Simulation summary

According to HSE06 hybrid DFT, Fe on the Al site (Fe_Al) in wurtzite aluminum nitride (P6_3mc, no. 186) (charge +1, spin 2, about C3v symmetry, nucleus: Al with 4 N at 1.89 Å, 5.01 Å from the atom with the most spin) (remark: the isotropic part lacks core polarization) has a smallest-magnitude principal component of A(²⁷Al) of -0.65 MHz, a ²⁷Al principal hyperfine constant A_ii (middle in magnitude) of -0.98 MHz and a ²⁷Al principal hyperfine constant A_ii (largest in magnitude) of -0.98 MHz.